Calculations on the removal of one surface atom as SiF3(g) on initially bare Si(111)-(2×2) adatom–rest-atom surface after adsorption of 5.9 HF per nm² (periodic surface cell, 1.53 nm² in area) with rev-vdW-DF2//r2SCAN+rVV10 (remark: not checked against measurements; a rebuilt layer, which a real surface needn't reach; an upper bound) yield a ΔE_removal at the most favorable site found, with any ligands drawn from the surface of 3.21 eV.

Calculations on the removal of one surface atom as CCl4(g) on clean 4H-SiC(11-20) after uptake of 14.9 HCl/nm² (periodic surface cell, 1.07 nm² in area) with rev-vdW-DF2//r2SCAN+rVV10 (remark: not checked against measurements; a rebuilt layer, which a real surface needn't reach; an upper bound) yield a ΔE_removal at the most favorable site found, with any ligands drawn from the surface of 7.45 eV.

With r2SCAN+rVV10, we obtain for the removal of one surface atom as ZrCl(g) on Cl-covered ZrN(100) at a coverage of 4.8 Cl atoms/nm², starting from the clean surface (periodic surface cell, 0.84 nm² in area) (remark: not checked against measurements; an upper bound) a ΔE_removal at the most favorable site found, with any ligands drawn from the surface of 8.25 eV.